[LDA] NiAs-type MoN, -1% uniaxial strain along [1-100]: strain averaged over the two transverse directions = 0.253 %
[PBE] TaBiPb2O6 [R-3, rhombohedral], -2% uniaxial strain along [11-20]: strain averaged over the two transverse directions = 0.772 %
[PBE] beta-Si3N4, +1.5% uniaxial strain along [0001]: strain averaged over the two transverse directions = -0.269 %
[PBE] ilmenite TiNiO3 [R-3, rhombohedral], +2.4% uniaxial strain along [1-100]: strain averaged over the two transverse directions = -0.802 %